{"formula": "a-HfO2/a-In3GaZn2O8 interface with a nearby oxygen vacancy", "case": "1.2 Å into the amorphous HfO2 from interface 2, total charge +1, reaction: H in the O vacancy → the vacancy + H on a nearby anion", "xc": "r²SCAN + transition-state theory with a kT/h prefactor", "remark": "one path at one site in one model; not checked against measurements", "log₁₀ of the forward reaction rate (s⁻¹) including zero-point energy at 125 °C": -7.6, "log₁₀ of the forward reaction rate (s⁻¹) including zero-point energy at 400 °C": 1.0}
{"formula": "a Si dangling bond (backed by two Ge and one O) near the interface of HfO2/SiO2 on Si0.75Ge0.25(001) strained to Si", "case": "0.4 Å into the Si0.75Ge0.25 from interface 4, the lower (001) face of Si0.75Ge0.25 against SiO2, total charge 0, reaction: Si-F + H2O → Si-OH + HF", "xc": "HSE06 + transition-state theory with a kT/h prefactor", "remark": "one path at one site in one model; the molecule starts bonded to another atom; not checked against measurements", "log₁₀ of the forward reaction rate (s⁻¹) including zero-point energy at 125 °C": -16.8, "log₁₀ of the forward reaction rate (s⁻¹) including zero-point energy at 400 °C": -4.4}
{"formula": "SiO2/Si0.75Ge0.25(110) interface with the Si0.75Ge0.25 strained to Si", "case": "Si dangling bond (backed by three Si, a centre of the Pb family) near the interface, 0.9 Å into the Si0.75Ge0.25 from interface 1, total charge 0, reaction: Si• + HF → Si-F + H", "xc": "HISS + transition-state theory with a kT/h prefactor", "remark": "one path at one site in one model; the released atom ends up bonded, not free; not checked against measurements", "log₁₀ of the forward reaction rate (s⁻¹) including zero-point energy at 125 °C": 0.9, "log₁₀ of the forward reaction rate (s⁻¹) including zero-point energy at 400 °C": 6.0, "log10 kr (s⁻¹, ZPE-corrected, T = 125 °C)": -1.8, "log10 kr (s⁻¹, ZPE-corrected, T = 400 °C)": 4.5}
{"formula": "normally bonded Si-Si pair close to the interface in SiO2-on-Si(001) model 3", "case": "1.6 Å into the Si from interface 1, total charge 0, reaction: Si-Si + H2 → Si-H + H-Si", "xc": "HSE06 + transition-state theory with a kT/h prefactor", "remark": "one path at one site in one model; the reactants have a lower arrangement; not checked against measurements", "log₁₀ of the forward reaction rate (s⁻¹) including zero-point energy at 125 °C": -7.8, "log₁₀ of the forward reaction rate (s⁻¹) including zero-point energy at 400 °C": 0.9}
{"formula": "Si dangling bond with two N and one O back bonds near the Si(001)/Si2N2O interface", "case": "3.5 Å into the amorphous Si2N2O from interface 1, total charge +1, reaction: among the atoms of Si-H + H on an anion, a step that breaks O-H and forms H-H", "xc": "HSE06 + transition-state theory with a kT/h prefactor", "remark": "one path at one site in one model; a more direct path may be much lower; the H2 is bound to the site; not checked against measurements", "log₁₀ of the forward reaction rate (s⁻¹) including zero-point energy at 125 °C": 5.7, "log₁₀ of the forward reaction rate (s⁻¹) including zero-point energy at 400 °C": 8.9}
{"formula": "non-defect Zn-O bond near the interface of a-InGa3Zn2O8 covered by a-Al2O3", "case": "1.6 Å into the amorphous InGa3Zn2O8 from interface 1, total charge 0, reaction: Zn-O + H2 → Zn-H + H-O", "xc": "r²SCAN + transition-state theory with a kT/h prefactor", "remark": "one path at one site in one model; not checked against measurements", "log₁₀ of the forward reaction rate (s⁻¹) including zero-point energy at 125 °C": 7.7, "log₁₀ of the forward reaction rate (s⁻¹) including zero-point energy at 400 °C": 10.1}
{"formula": "an O vacancy near the interface of amorphous Al2O3 on β-Ga2O3(-201)", "case": "5.0 Å into the amorphous Al2O3 from interface 1, total charge +1, reaction: H in the O vacancy → the vacancy + H on a nearby anion", "xc": "HSE06 + transition-state theory with a kT/h prefactor", "remark": "one path at one site in one model; the reactants have a lower arrangement; not checked against measurements", "log₁₀ of the forward reaction rate (s⁻¹) including zero-point energy at 125 °C": -20.2, "log₁₀ of the forward reaction rate (s⁻¹) including zero-point energy at 400 °C": -6.4}
{"formula": "an As dangling bond (backed by two Ga and one As) near the interface of Al2O3 on As-terminated GaAs(001)", "case": "1.2 Å into the GaAs from interface 1, the upper As-terminated (001) face of GaAs against Al2O3, total charge 0, reaction: As• + H2 → As-H + H", "xc": "r²SCAN + transition-state theory with a kT/h prefactor", "remark": "one path at one site in one model; a route with other bond changes is lower; the released atom ends up bonded, not free; not checked against measurements", "log₁₀ of the forward reaction rate (s⁻¹) including zero-point energy at 125 °C": 4.9, "log₁₀ of the forward reaction rate (s⁻¹) including zero-point energy at 400 °C": 8.4, "log10 kr (s⁻¹, ZPE-corrected, T = 125 °C)": 7.6, "log10 kr (s⁻¹, ZPE-corrected, T = 400 °C)": 10.0}
{"formula": "a-Al2O3/a-InGaZn4O7 interface with a nearby oxygen vacancy", "case": "0.2 Å into the amorphous InGaZn4O7 from interface 2, total charge 0, reaction: the O vacancy + H2 → 2 H on its cations", "xc": "HISS + transition-state theory with a kT/h prefactor", "remark": "one path at one site in one model; an end point may not be fully relaxed; not checked against measurements", "log₁₀ of the forward reaction rate (s⁻¹) including zero-point energy at 125 °C": 3.5, "log₁₀ of the forward reaction rate (s⁻¹) including zero-point energy at 400 °C": 7.6}
{"formula": "non-defect In-O bond near the interface of a-In3GaZn2O8 covered by a-Al2O3", "case": "1.7 Å into the amorphous In3GaZn2O8 from interface 1, total charge 0, reaction: among the atoms of In-O + HF, a step that breaks In-O, Zn-O, O-Al and O-H and forms Ga-F, In-O, In-O and O-H", "xc": "r²SCAN+rVV10 + transition-state theory with a kT/h prefactor", "remark": "one path at one site in one model; a more direct path may be much lower; not checked against measurements", "log₁₀ of the forward reaction rate (s⁻¹) including zero-point energy at 125 °C": 4.2, "log₁₀ of the forward reaction rate (s⁻¹) including zero-point energy at 400 °C": 8.0, "log10 kr (s⁻¹, ZPE-corrected, T = 125 °C)": -6.9, "log10 kr (s⁻¹, ZPE-corrected, T = 400 °C)": 1.5}
{"formula": "threefold-coordinated Al with a dangling bond (bonded to three N) near Si3N4/Al0.25Ga0.75N interfaces on polar Al0.25Ga0.75N faces", "case": "0.7 Å into the Al0.25Ga0.75N from interface 1, the metal face, (0001), of Al0.25Ga0.75N against Si3N4, total charge 0, reaction: among the atoms of Al-H + HF, a step that breaks Al-H and N-H and forms H-H", "xc": "HISS + transition-state theory with a kT/h prefactor", "remark": "one path at one site in one model; a more direct path may be much lower; not checked against measurements", "log₁₀ of the forward reaction rate (s⁻¹) including zero-point energy at 125 °C": 8.8, "log₁₀ of the forward reaction rate (s⁻¹) including zero-point energy at 400 °C": 10.7, "log10 kr (s⁻¹, ZPE-corrected, T = 125 °C)": 5.5, "log10 kr (s⁻¹, ZPE-corrected, T = 400 °C)": 8.7}
{"formula": "trivalent silicon defect bonded to three carbon atoms near the interface of SiO2 on the polar faces of 4H-SiC", "case": "0.8 Å into the 4H-SiC from interface 1, the Si face, (0001), of 4H-SiC against SiO2, total charge 0, reaction: Si-H → H in one of that atom's back bonds", "xc": "HSE06 + transition-state theory with a kT/h prefactor", "remark": "one path at one site in one model; this method missed its lab check", "log₁₀ of the forward reaction rate (s⁻¹) including zero-point energy at 125 °C": -28.7, "log₁₀ of the forward reaction rate (s⁻¹) including zero-point energy at 400 °C": -11.5}
{"formula": "regular O atom near the a-SiO2/a-InGaZnO4 interface (model 2)", "case": "1.3 Å into the amorphous InGaZnO4 from interface 2, total charge +1, reaction: O-H → H on another O, sought towards the channel's middle", "xc": "r²SCAN + transition-state theory with a kT/h prefactor", "remark": "one path at one site in one model; not checked against measurements", "log₁₀ of the forward reaction rate (s⁻¹) including zero-point energy at 125 °C": -1.6, "log₁₀ of the forward reaction rate (s⁻¹) including zero-point energy at 400 °C": 4.6}
{"formula": "non-defect Hf-O bond near the interface of a-In2O3 covered by a-HfO2", "case": "2.0 Å into the amorphous HfO2 from interface 1, total charge 0, reaction: Hf-O + H2 → Hf-H + H-O", "xc": "RPBE + transition-state theory with a kT/h prefactor", "remark": "one path at one site in one model; an end point may not be fully relaxed; not checked against measurements", "log₁₀ of the forward reaction rate (s⁻¹) including zero-point energy at 125 °C": -8.1, "log₁₀ of the forward reaction rate (s⁻¹) including zero-point energy at 400 °C": 0.7}
{"formula": "a Si dangling bond (backed by two Si and one O) near the interface of HfO2 on Si(001)", "case": "0.4 Å into the Si from interface 1, the upper (001) face of Si against HfO2, total charge 0, reaction: Si• + HF → Si-F + H", "xc": "RPBE + transition-state theory with a kT/h prefactor", "remark": "one path at one site in one model; the released atom ends up bonded, not free; an end point may not be fully relaxed; more than one step, with one saddle converged; the reactants have a lower arrangement; not checked against measurements", "log₁₀ of the forward reaction rate (s⁻¹) including zero-point energy at 125 °C": 10.4, "log₁₀ of the forward reaction rate (s⁻¹) including zero-point energy at 400 °C": 11.6}
{"formula": "O vacancy near the interface of monoclinic HfO2(001) on amorphous SiO2", "case": "1.5 Å into the monoclinic HfO2 from interface 1, total charge +2, reaction: H in the O vacancy + H on a nearby anion → the vacancy + H2", "xc": "HSE06 + transition-state theory with a kT/h prefactor", "remark": "one path at one site in one model; not checked against measurements", "log₁₀ of the forward reaction rate (s⁻¹) including zero-point energy at 125 °C": -7.2, "log₁₀ of the forward reaction rate (s⁻¹) including zero-point energy at 400 °C": 1.3, "log10 kr (s⁻¹, ZPE-corrected, T = 125 °C)": 10.2, "log10 kr (s⁻¹, ZPE-corrected, T = 400 °C)": 11.6}
{"formula": "regular In–O linkage near the interface of an amorphous Al2O3 film on a bixbyite In2O3(001) surface", "case": "0.6 Å into the bixbyite In2O3 from interface 2, total charge 0, reaction: In-O + H2O → In-OH + H-O", "xc": "RPBE + transition-state theory with a kT/h prefactor", "remark": "one path at one site in one model; the reactants have a lower arrangement; not checked against measurements", "log₁₀ of the forward reaction rate (s⁻¹) including zero-point energy at 125 °C": 6.6, "log₁₀ of the forward reaction rate (s⁻¹) including zero-point energy at 400 °C": 9.4}
{"formula": "a-HfO2/a-InGa3Zn2O8 interface with a nearby oxygen vacancy", "case": "0.7 Å into the amorphous InGa3Zn2O8 from interface 1, total charge +1, reaction: H in the O vacancy → the vacancy + H on a nearby anion", "xc": "HSE06 + transition-state theory with a kT/h prefactor", "remark": "one path at one site in one model; not checked against measurements", "log₁₀ of the forward reaction rate (s⁻¹) including zero-point energy at 125 °C": 3.1, "log₁₀ of the forward reaction rate (s⁻¹) including zero-point energy at 400 °C": 7.4, "log10 kr (s⁻¹, ZPE-corrected, T = 125 °C)": 0.2, "log10 kr (s⁻¹, ZPE-corrected, T = 400 °C)": 5.7}
{"formula": "regular Ge-Ge bond site in the near-interface region of Ge(001) with a nitrided GeO2 dielectric", "case": "1.1 Å into the Ge from interface 2, total charge 0, reaction: among the atoms of Ge-Ge + H2O, a step that breaks Ge-Ge and O-H and forms Ge-H and Ge-H", "xc": "RPBE + transition-state theory with a kT/h prefactor", "remark": "one path at one site in one model; a more direct path may be much lower; not checked against measurements", "log₁₀ of the forward reaction rate (s⁻¹) including zero-point energy at 125 °C": -10.5, "log₁₀ of the forward reaction rate (s⁻¹) including zero-point energy at 400 °C": -0.7, "log10 kr (s⁻¹, ZPE-corrected, T = 125 °C)": 0.1, "log10 kr (s⁻¹, ZPE-corrected, T = 400 °C)": 5.6}
{"formula": "N dangling bond (backed by two Si and one Ga) near the interface of Si3N4 on the polar faces of GaN", "case": "1.1 Å into the amorphous Si3N4 from interface 1, the Ga face, (0001), of GaN against Si3N4, total charge 0, reaction: N-H → bare N + H on a nearby anion", "xc": "RPBE + transition-state theory with a kT/h prefactor", "remark": "one path at one site in one model; not checked against measurements", "log₁₀ of the forward reaction rate (s⁻¹) including zero-point energy at 125 °C": -12.3, "log₁₀ of the forward reaction rate (s⁻¹) including zero-point energy at 400 °C": -1.7, "log10 kr (s⁻¹, ZPE-corrected, T = 125 °C)": -10.7, "log10 kr (s⁻¹, ZPE-corrected, T = 400 °C)": -0.8}
{"formula": "oxygen vacancy near the interface between amorphous Al2O3 and ZnO(11-20)", "case": "0.5 Å into the amorphous Al2O3 from interface 1, total charge +1, reaction: H in the O vacancy → the vacancy + H on a nearby anion", "xc": "r²SCAN + transition-state theory with a kT/h prefactor", "remark": "one path at one site in one model; not checked against measurements", "log₁₀ of the forward reaction rate (s⁻¹) including zero-point energy at 125 °C": -19.9, "log₁₀ of the forward reaction rate (s⁻¹) including zero-point energy at 400 °C": -6.2, "log10 kr (s⁻¹, ZPE-corrected, T = 125 °C)": 7.3, "log10 kr (s⁻¹, ZPE-corrected, T = 400 °C)": 9.8}
{"formula": "non-defect Si-O bond near the interface of a-SiO2 covered by a-ZrO2", "case": "1.4 Å into the amorphous SiO2 from interface 1, total charge 0, reaction: Si-O + H2 → Si-H + H-O", "xc": "HSE06 + transition-state theory with a kT/h prefactor", "remark": "one path at one site in one model; not checked against measurements", "log₁₀ of the forward reaction rate (s⁻¹) including zero-point energy at 125 °C": -38.8, "log₁₀ of the forward reaction rate (s⁻¹) including zero-point energy at 400 °C": -17.4}
{"formula": "vacant O site near the interface of orthorhombic-phase Hf0.5Zr0.5O2(100) on amorphous SiO2", "case": "3.0 Å into the orthorhombic Hf0.5Zr0.5O2 from interface 1, total charge +1, reaction: H in the O vacancy → the vacancy + H on a nearby anion", "xc": "r²SCAN + transition-state theory with a kT/h prefactor", "remark": "one path at one site in one model; not checked against measurements", "log₁₀ of the forward reaction rate (s⁻¹) including zero-point energy at 125 °C": -26.3, "log₁₀ of the forward reaction rate (s⁻¹) including zero-point energy at 400 °C": -10.1, "log10 kr (s⁻¹, ZPE-corrected, T = 125 °C)": -0.4, "log10 kr (s⁻¹, ZPE-corrected, T = 400 °C)": 5.2}
{"formula": "a-HfO2/a-InGaZn4O7 interface with a nearby oxygen vacancy", "case": "1.8 Å into the amorphous InGaZn4O7 from interface 1, total charge +1, reaction: H in the O vacancy → the vacancy + H on a nearby anion", "xc": "HSE06 + transition-state theory with a kT/h prefactor", "remark": "one path at one site in one model; more than one step, with one saddle converged; not checked against measurements", "log₁₀ of the forward reaction rate (s⁻¹) including zero-point energy at 125 °C": -2.3, "log₁₀ of the forward reaction rate (s⁻¹) including zero-point energy at 400 °C": 4.1}